{"formula": "Pb (111) coating on TiAl-terminated Ti₃AlN (111)", "xc": "r²SCAN+rVV10", "interface separation energy [J/m²]": 2.14, "min(W_sep, 2γ_metal) [J/m²]": 0.931, "equilibrium wetting angle θ_eq [°]": 0, "metal–substrate distance [Å]": 2.37}
{"formula": "tetragonal NbRu (101) on fcc Cu (110), coincidence cell 2", "xc": "r²SCAN+rVV10", "work of separation per unit area [J/m²]": 3.77, "minimum interfacial distance [Å]": 2.52, "Φ(NbRu) − Φ(Cu) [eV]": 0.0650}
{"formula": "polar orthorhombic ZrO₂ (110) on cubic Bi₄Si₃O₁₂ (110)", "xc": "r²SCAN+rVV10", "work of separation per unit area [J/m²]": 1.46, "minimum interfacial distance [Å]": 2.01, "interface dipole barrier [eV]": 0.179}
{"formula": "cubic CdF₂ (111) on tetragonal SnO₂ (100)", "xc": "r²SCAN+rVV10", "work of separation per unit area [J/m²]": 1.51, "minimum interfacial distance [Å]": 2.05, "interface dipole barrier [eV]": -1.26}
{"formula": "Pnma SrY2O4(001) on Fd-3m Ge(110), fit 2", "xc": "r²SCAN+rVV10", "work of separation per unit area [J/m²]": 1.30, "minimum interfacial distance [Å]": 1.91, "interface dipole barrier [eV]": -1.90}
{"formula": "P63/mmc Ti3AlC2(0001) on Fm-3m TiN(100)", "xc": "r²SCAN+rVV10", "work of separation per unit area [J/m²]": 2.93, "minimum interfacial distance [Å]": 2.16, "Φ(Ti₃AlC₂) − Φ(TiN) [eV]": 2.01}
{"formula": "rhombohedral AlF₃ (10-14) on monoclinic La₂SiO₅ (100), coincidence cell 2", "xc": "r²SCAN+rVV10", "work of separation per unit area [J/m²]": 1.02, "minimum interfacial distance [Å]": 1.78, "interface dipole barrier [eV]": 3.51}
{"formula": "orthorhombic CaSnO₃ (001) on cubic Si (100), coincidence cell 4", "xc": "r²SCAN+rVV10", "work of separation per unit area [J/m²]": 2.21, "minimum interfacial distance [Å]": 1.68, "interface dipole barrier [eV]": -1.20}